Simulation summary

| Formula | Space group | Method | Result |
|---|---|---|---|
| β-CrPO4 | - | r2SCAN+U | mean spins with what they induce (Cr) 3 μB |
| Tl2Co3RuF12 | C2/m | r2SCAN+U | mean spins with what they induce (Ru) 2 μB |
| CuAl2Cr3S8 | R3m | r2SCAN meta-GGA | mean spins with what they induce (Cr) 3 μB |
| InCrF3 | P-1 | r2SCAN+U+rVV10 | mean spins with what they induce (Cr) 4 μB |